- Ge2O3H2 [R-3]: GW (G0W0 from PBEsol) calculated E$_{gap}$ 7.2 eV